Calculated properties

Formula; Symmetry; System; Method; Remark; Result
Al2SbAs; P-4m2; interstitial B, an ordered alloy; DD-RSH-CAM; -; "distance from the B atom to its nearest neighbour, Al (charge +1) 1.99 Å; distance from the B atom to its nearest neighbour, As (charge 0) 1.92 Å; distance from the B atom to its nearest neighbour, As (charge -1) 1.96 Å"
Ni(Me-amd)2 adsorbed on Ni/Si-terminated NiSi(111) precovered with 5.2 Cl per nm²; -; 1.54 nm² cell, Me-amd: N,N'-dimethylacetamidinate; rev-vdW-DF2; "the layer rearranges into a higher form than its reference, and a lower one may exist; the search may have missed a lower arrangement of the layer"; C-C bond length within the adsorbate 1.50 Å
ordered Hf0.5Zr0.5O2; Pc, No. 7; Si–vacancy defect pair (SiHf–VHf), polar orthorhombic phase, Hf and Zr in alternate (001) planes, charge -4, C1 symmetry, local vibrational mode: the highest of 3, mainly a stretch of O-Si; RPBE at r²SCAN's lattice; its lab check passed, but had no case like this; harmonic wavenumber 1028 cm-1
α-cristobalite SiO2(101) with 4.9 F per nm²; -; "etch step (*O)2SiF2 + CF3(g) → (*O)SiF2• + *OCF3 (CF3• breaking the Si-O back bond, from the O side; once the site has reacted with 1 HF), 1.63 nm² cell"; r²SCAN+rVV10; other bonds change too; "zero-point correction to the activation barrier (from the adsorbed state) -0.05 eV; zero-point correction to the transition-state energy (relative to the separated reactants) -0.03 eV; zero-point correction to the reaction energy (from the separated reactants to the product) 0.04 eV"
F-43m GaAs containing 6.9×10²⁰ cm⁻³ of Pb_Ga defects (3.12% of Ga sites); -; periodically repeated neutral dopants, lattice constants fixed at the undoped r2SCAN values, no SOC; TASK on r²SCAN geometries; "not checked against measurements; one dopant per cell can't show mixed charge states"; number of free carriers per dopant in the host's bands 0.00
gas-phase ion-pair formation e⁻ + ZrCp(NMe2) → Zr(NMe2)⁺ (rearranged) + Cp⁻ + e⁻; -; -; CCSD(T)//ωB97X-D3(BJ); not checked against measurements; thermochemical threshold energy at 0 K 8.47 eV
amorphous 3:1:1 indium-gallium-zinc oxide; -; "In atom (neighbours O at 2.02, 2.05, 2.07 and 2.16 Å; nearest metal Zn at 2.84 Å; 2.59 Å from the defect) at an O vacancy (charge +2; the missing O was bonded to 3 In and 1 Zn; nearest metals In at 2.5 Å, In at 2.6 Å, Zn at 2.7 Å, In at 2.9 Å and In at 3.4 Å)"; r²SCAN; "such values missed their lab check, which had only other elements; a learned potential made the glass; the sign means little, as η is near 1"; "quadrupole coupling C_Q of ¹¹⁵In -247 MHz; field-gradient asymmetry η 0.94"
amorphous 2:3:1 indium-gallium-zinc oxide; -; O atom (bonded to 2 In and 1 Ga at 1.95 to 2.04 Å), quenched sample no. 4, free of defects; LAK on r²SCAN geometries; "such values missed their lab check; a learned potential made the glass"; quadrupole coupling C_Q of ¹⁷O 2.37 MHz